[r²SCAN] ZrTi6C2N5 (space group Cm), -2% uniaxial strain along [010]: near-Fermi-level density of states (DOS, window half-width ≈ 0.4 eV) = 0.327 states/eV per atom, total energy per atom referenced to zero strain = 7.252 meV atom⁻¹, σ_uniaxial (tensile > 0) = -11.97 GPa
[r²SCAN] Ti3RhCo4Ir4 (space group P2/m): near-Fermi-level density of states (DOS, window half-width ≈ 0.4 eV) = 0.706 states/eV per atom, degree of spin polarisation around E_F = -34.07 %, maximum site-projected spin moment = 1.841 μ_B
[r²SCAN] MoErO₄ (space group I4₁/amd) (remark: doubtful): near-Fermi-level density of states (DOS, window half-width ≈ 0.4 eV) = 0.714 states/eV per atom, degree of spin polarisation around E_F = -88.03 %, maximum site-projected spin moment = 2.661 μ_B
[GGA-PBEsol] Cu₂Sr₂O₅ (space group Pbam), -2% uniaxial deformation along [001]: near-Fermi-level density of states (DOS, window half-width ≈ 0.4 eV) = 0.475 states/eV per atom, total energy per atom referenced to zero strain = 2.277 meV atom⁻¹, σ_uniaxial (tensile > 0) = -3.416 GPa
[MS-PBEl] MnRu2Ga (space group R-3m): near-Fermi-level density of states (DOS, window half-width ≈ 0.4 eV) = 0.446 states/eV per atom, maximum site-projected spin moment = 2.677 μ_B
[BLYP] Ga₃N₂Sb (space group R3): near-Fermi-level density of states (DOS, window half-width ≈ 0.4 eV) = 0.086 states/eV per atom
[r2SCAN-L] Ni₄FeV (space group Cmmm) (remark: doubtful): near-Fermi-level density of states (DOS, window half-width ≈ 0.4 eV) = 0.995 states/eV per atom, maximum site-projected spin moment = 2.090 μ_B
[WC] triclinic copper tungstate, +1.2% (001) biaxial strain: near-Fermi-level density of states (DOS, window half-width ≈ 0.4 eV) = 0.396 states/eV per atom
[r²SCAN] VUC₂ (space group Pnma), +0.75% uniaxial deformation along [001]: near-Fermi-level density of states (DOS, window half-width ≈ 0.4 eV) = 0.930 states/eV per atom, total energy per atom referenced to zero strain = 0.652 meV atom⁻¹, σ_uniaxial (tensile > 0) = 2.579 GPa
[r²SCAN] Ti5Co6Ni (space group Immm), +0.75% shear strain between [010] and [100]: near-Fermi-level density of states (DOS, window half-width ≈ 0.4 eV) = 0.739 states/eV per atom, total energy per atom referenced to zero strain = 0.157 meV atom⁻¹, stress in shear = 0.550 GPa
[GGA-PBEsol] U3O8 (space group Cmmm), +1.5% biaxial strain in the (010) plane (remark: doubtful): near-Fermi-level density of states (DOS, window half-width ≈ 0.4 eV) = 0.928 states/eV per atom, degree of spin polarisation around E_F = 71.05 %
[r2SCAN-L] WCrB₈ (space group Pmn2₁), at a pressure of 4 GPa: near-Fermi-level density of states (DOS, window half-width ≈ 0.4 eV) = 0.122 states/eV per atom